First-principles data

| crystal | space group | system | method | remark | surface energy γ [J m⁻²] |
|---|---|---|---|---|---|
| In2PdCa(001) slab | #63 | 7.7 Å film | HSE03 | doubtful: it includes the strain energy of another functional's geometry | 1.05 |
| CuLi4NBr2(100) slab | #71 | 7.3 Å film | r2SCAN+D4 | - | 0.85 |
| BaSrF2 | R-3m | (11-20) surface, 8.8 Å film | PET-MAD-S 1.6 (machine-learned potential) | - | 0.40 |
| CuSn4 | P4/nbm | (101) surface, 8.6 Å film | r2SCAN meta-GGA | - | 0.38 |
| Sn2Pd4La(001) slab | #136 | 8.5 Å film | HSE06 hybrid DFT | doubtful: it includes the strain energy of another functional's geometry | 1.26 |
| NbHf3C2Si2(11-20) slab | #156 | 4.8 Å film | optB88-vdW | doubtful: it includes the strain energy of another functional's geometry | 2.48 |
| delta-Pd2Al3 | P-3m1 | (11-20) surface, 6.3 Å film | DFT (PBEsol) | - | 1.54 |
| CdAg2SiS3Se(010) slab | #8 | 15.7 Å film | HSE06 hybrid DFT | - | 0.34 |